{"formula": "MoOBr adsorbed on the (110) facet of Mo5Si3 with Si as the terminating layer", "xc": "rev-vdW-DF2", "closest Mo(ads)–Si(surf) contact [Å]": 2.34, "shortest Mo_ads–Mo_surf distance [Å]": 2.85, "closest Br(ads)–Mo(surf) contact [Å]": 2.65, "closest O(ads)–Mo(surf) contact [Å]": 2.03, "internal Mo-Br bond length of the adsorbate [Å]": 2.72, "internal Mo-O bond length of the adsorbate [Å]": 2.16}